Simulation summary

Calculations on gas-phase negative ion formation via e⁻ + SeO₂F₂ → SeOF₂⁻ + O with PBE0-D3(BJ)//ωB97X-D3(BJ) (remark: not checked against measurements) yield a thermochemical onset at 0 K of 0.06 eV.

With r2SCAN+rVV10, we obtain for initially clean anatase TiO₂(101) after adsorption of 2.6 HF/nm² (A = 1.16 nm² per surface cell) (remark: from a provisional projection) a mean ICOHP of the intact O–Ti back bonds before modification, for surface O bonded to 1 H of the added atoms of -5.92 eV and a final-state average ICOHP of the unbroken back bonds to Ti of surface O atoms having 1 added H neighbors of -3.72 eV.

Calculations on RuCl₃ on Ru/Si-terminated RuSi(110) (CsCl prototype) with detailed balance with unit sticking on r2SCAN+rVV10//rev-vdW-DF2 (remark: the same calculation in rev-vdW-DF2 missed its lab check on binding energies) yield a base-10 logarithm of the desorption rate constant in s⁻¹ at 200 °C of -24.9, a base-10 logarithm of the desorption rate constant in s⁻¹ at 300 °C of -17.2 and a base-10 logarithm of the desorption rate constant in s⁻¹ at 400 °C of -11.9.

With r2SCAN+rVV10, we obtain for the reaction Si-O + H2O → Si-OH + H-O of one molecule with one Si-O bond in amorphous porous organosilicate (SiCOH) with a 2:3 molar ratio of methyl groups to silicon (Si₂₇C₁₈O₄₅H₅₄ structural model) (pre-reaction complex at one 1.61 Å bond chosen for a low-energy transition state, attacked Si bonded to 4 O, leaving O bonded to 2 Si, Si–O–Si angle 148°) (remark: the glass is a bond-switching model) a distance of the departing oxygen atom from the attacked silicon atom of 1.61 Å, a Si(attacked)–O(molecule) distance of 3.29 Å, a distance between the O of the molecule and the transferred H of 0.97 Å and a distance between the leaving O and the transferred H of 3.10 Å.

Calculations on the N₂(a) → 2 N(a) step on a TaSi₂(101̄2) slab with Si termination with harmonic transition-state theory on r2SCAN+rVV10//rev-vdW-DF2 (remark: the same calculation in rev-vdW-DF2 missed its lab check on barriers; the surface itself rearranges) yield a log10 of the backward rate constant in site⁻¹ s⁻¹ at 300 °C and unit coverages of -18.0.

Calculations on the Cl_O defect in a-In-Ga-O (In/Ga = 1/1) (in place of an O atom that was bonded to two Ga (1.98, 2.04 Å) and two In (2.16, 2.54 Å)) with HISS (remark: a learned potential made the glass; not checked against measurements; one site in one model) yield a (1+/1-) CTL below the CBM of -1.14 eV.

Calculations on the gas-phase reaction TaH5 + H2S → TaH4(SH) + H2 with transition-state theory on CCSD(T)//PBE0-D3(BJ) (remark: not checked against measurements; the reactants first form a complex; the barrier from the reactants' complex may be much higher) yield a log10 of the pseudo-first-order rate constant in s⁻¹ at 100 Pa of co-reactant and 200 °C of 4.0, a log10 of the pseudo-first-order rate constant in s⁻¹ at 100 Pa of co-reactant and 300 °C of 3.8 and a log10 of the pseudo-first-order rate constant in s⁻¹ at 100 Pa of co-reactant and 400 °C of 3.7.

Calculations on a vacancy of Hf in HfSiO4 (I41/amd) (charge -1, spin 1/2, about C1 symmetry, nucleus: Si with 4 O at 1.58 to 1.66 Å, 3.24 Å from the atom with the most spin) with hybrid DFT (HSE06) (remark: this charge is never the stable one; the isotropic part lacks core polarization) yield an isotropic part of the ²⁹Si hyperfine tensor of 0.82 MHz and a ²⁹Si anisotropic HFCC A_aniso (A∥ = A_iso + 2A_aniso) of -0.36 MHz.

With DFT (r2SCAN), we obtain for an O atom (bonded to 4 In; 3.88 Å from the defect) (the higher in coupling of 2 such) at interstitial H (charge -1; as a hydroxyl; nearest metals In at 2.6 Å, In at 2.7 Å, In at 2.8 Å, In at 2.9 Å and In at 3.0 Å) in In₂O₃ in the amorphous state (remark: such values missed their lab check; a learned potential made the glass; metals trap two of the electrons, and in HSE06 such forms are almost never as stable as charge +1; includes a lasting rearrangement of the glass) a ¹⁷O quadrupole coupling constant (C_Q) of -2.04 MHz and a η (EFG) of 0.62.

With r2SCAN+rVV10, we obtain for Pt substituting for Se in free-standing monolayer 2H-WSe₂ (remark: a lower bound, as the guest's own compounds aren't counted; not checked against measurements) an E^f(q = 0) at the W-rich limit, Pt chemical potential set by bulk fcc Pt of 2.11 eV and an E^f(q = 0) at the Se-rich limit, Pt chemical potential set by bulk fcc Pt of 2.92 eV.

Calculations on a Zn atom (bonded to 3 O; 2.79 Å from the defect) at interstitial H (charge +1; as a hydroxyl; nearest metals Ga at 2.4 Å, Zn at 2.6 Å, Zn at 2.7 Å, Zn at 2.8 Å and Ga at 3.2 Å) in amorphous In-Ga-Zn oxide (In:Ga:Zn = 1:3:6) with DFT (r2SCAN) (remark: not checked against measurements; a learned potential made the glass; without the cell's charged background, about 0.2 eV higher per unit of positive charge; with the core hole its sign may differ) yield a ΔEB(Zn 1s, initial state) with respect to the pristine-film Zn average of 0.69 eV and an initial-state Zn 1s core-level shift (CLS) from the same atom's binding energy in the pristine structure of 0.41 eV.

Calculations on the reaction MoO2Cl2 → MoO2Cl* + Cl* on amorphous MoO₃ with an OH density of 4.1 nm⁻², as a model of native Mo oxide (slab cell with a surface area of 1.46 nm²) with HSE06-D3(BJ)//r2SCAN+rVV10 (remark: r2SCAN+rVV10 missed its lab check on barriers; a lower path may exist; from a constrained structure, not a true saddle; one patch of a glass that a learned potential made) yield an activation energy from the adsorbed state of 0.49 eV and a ΔETS (vs. separated reactants) of -0.33 eV.

Calculations on a C atom (in C5H13O2Si; bonded to 2 H, C and Si) of the adsorbed product of the step O-H* + Si(nPr)(OMe)3 → O-Si(nPr)(OMe)2* + MeOH on α-cristobalite SiO2(101) with 4.9 single silanols per nm² (coverage 0.61 per nm²) with r2SCAN ΔSCF on r2SCAN+rVV10 geometries (remark: not checked against measurements; the product may have lower forms) yield a core-level C 1s binding-energy shift (relative to C bonded to 2 H, C and Si in gaseous Si(nPr)(OMe)3) of 0.43 eV, an initial-state part of the C 1s shift (relative to C bonded to 2 H, C and Si in gaseous Si(nPr)(OMe)3) of 1.00 eV and a final-state (screening) part of the C 1s shift (relative to C bonded to 2 H, C and Si in gaseous Si(nPr)(OMe)3) of -0.57 eV.

With LAK on r2SCAN geometries, we obtain for P63mc ZnO containing 1.2×10²¹ cm⁻³ of S_O substitutional defects (2.78% of O sites) (regularly spaced neutral dopants, constrained to the pristine r2SCAN cell, no SO coupling) (remark: not checked against measurements) a dopant-induced energy shift of the lowest-lying state split from the valence-band edge of -0.239 eV, a share of the valence-band-edge spectral weight in the lowest split level of 11 %, a doping-induced shift of the second-lowest VBM-derived level of 0.087 eV and a spectral weight (SW) of the second lowest of the levels split from the top of the valence band of 83 %.

With DFT (r2SCAN), we obtain for C on O's site next to a vacancy of O in monoclinic HfO2 (P21/c) (charge 0, on the O site with 3 Hf at 2.04 to 2.14 Å and the O site with 4 Hf at 2.14 to 2.25 Å, atom: C with 4 Hf at 2.08 to 2.24 Å and 1 O at 2.69 Å, part of the defect) a C Bader charge q (ground state) of -1.92 e.

With r2SCAN+rVV10, we obtain for one N2 molecule in FSG dielectric (SiOF) with [F] = 7 at.% (Si₃₆F₈O₆₈) (lowest-energy interstitial site of one cell, centre 3.06 Å from the nearest pristine host atom, shortest contact with the host N···F 3.04 Å) (remark: not checked against measurements; the glass is a bond-switching model) an incorporation energy E_inc (free-gas reference, negative means bound) of -0.28 eV and a ZPE correction to E_sol of 0.02 eV.

With rev-vdW-DF2, we obtain for Co(0001) with adsorbed ZnCl₂ (remark: this method missed its lab check; some starts fell apart, so it may be short-lived) an adsorbate binding energy (negative = attractive) of -1.55 eV and a ΔEf (vs. Zn(s), HCl(g), H₂(g)) of -2.34 eV.

Calculations on the nearest metal to an H on metal at interstitial H (charge -1) in amorphous indium gallium zinc oxide with an atomic ratio of In:Ga:Zn = 3:1:1 with HSE06 on r2SCAN geometries (remark: such values missed their lab check; a learned potential made the glass; some sites include a lasting rearrangement of the glass; most sites probably have a lower form) yield a mean absolute ⁶⁷Zn quadrupolar coupling constant C_Q over 4 sites where that atom is Zn of 16.9 MHz, an unsigned ⁶⁷Zn QCC (C_Q), min. over 4 Zn sites of 12.6 MHz, a ⁶⁷Zn C_Q magnitude (max of 4 Zn sites) of 21.9 MHz and a ⁶⁷Zn C_Q magnitude std. dev. (1σ, 4 Zn sites) of 4.4 MHz.

With DFT (r2SCAN), we obtain for P63mc GaN containing 2.7×10²¹ cm⁻³ of Te_N substitutional defects (6.25% of N sites) (regularly spaced neutral dopants, constrained to the pristine r2SCAN cell, no SO coupling) (remark: not checked against measurements; its carriers are neither clearly free nor bound; the valence band edge is ill-defined) a calculated mean energy of the in-gap dopant band (VBM = 0) of 0.58 eV, a calculated lower edge of the impurity band (IB) in the bandgap relative to EV of -0.20 eV, a calculated top of the impurity band in the band gap, measured from the valence band maximum of 1.13 eV, a filling factor of the impurity band within the energy gap of 100 %, a Te contribution to the impurity band in the band gap of 39 % and a weight of the in-gap impurity band on the neighbors of Te of 16 %.

With binary-encounter-Bethe (BEB) theory on Hartree-Fock orbitals with an ωB97M-V threshold, we obtain for gaseous SbMe2 (name: dimethylantimony) (remark: not checked against measurements) an electron-impact total ionization cross section (TICS) at 8 eV of 0.103 Å², an electron-impact total ionization cross section (TICS) at 10 eV of 0.689 Å², an electron-impact total ionization cross section (TICS) at 12 eV of 1.59 Å², an electron-impact total ionization cross section (TICS) at 15 eV of 2.91 Å², an electron-impact total ionization cross section (TICS) at 20 eV of 5.48 Å² and an electron-impact total ionization cross section (TICS) at 30 eV of 8.75 Å².

With ωB97M-V//ωB97X-D3(BJ), we obtain for the gas-phase dissociation TiCl(NMe2)2⁻ → Ti(NMe2)2 + Cl⁻ (remark: not checked against measurements; a ground state's spin is unsure) a dissociation energy at 0 K of 2.18 eV.

With r2SCAN-D4/SMD//B3LYP-D4, we obtain for the aqueous reaction H3PO4 + Zn(OH)(OSn(OH)3)(H2O)2 → Sn(OH)3(OP(O)(OH)2) + Zn(OH)2(H2O)2 (1 M undissociated species in pure water, implicit solvent only) (remark: checked against only a few measurements) a reaction Gibbs energy ΔrG at 25 °C of 0.1 kJ/mol.

With r2SCAN+rVV10, we obtain for an SnS-type monolayer of SnTe (at +2% strain along the armchair axis with the other axis held, uniform polarization reversal at fixed lattice, s is the path length over all atoms) (remark: not checked against measurements) an E(s = 0.06 Å) − E_initial of 3.5 meV per 4-atom cell, an E(s = 0.14 Å) − E_initial of 12.7 meV per 4-atom cell, an E(s = 0.21 Å) − E_initial of 22.6 meV per 4-atom cell, an E(s = 0.29 Å) − E_initial of 29.2 meV per 4-atom cell and an E(s = 0.37 Å) − E_initial of 31.2 meV per 4-atom cell.

With r2SCAN ΔSCF, we obtain for V(As)–N(As) in GaAs (charge -1, atom: As with 4 Ga at 2.43 to 2.54 Å, 3.9 Å from the defect) (remark: such values missed their lab check; one k-point can split like atoms by about 0.3 eV) a change in arsenic 3d binding energy from its perfect-crystal value of -0.43 eV, an initial-state term of ΔEB(As 3d) (defective minus perfect crystal) of -0.35 eV and a final-state relaxation contribution to the As 3d BE shift from the perfect-lattice value of -0.08 eV.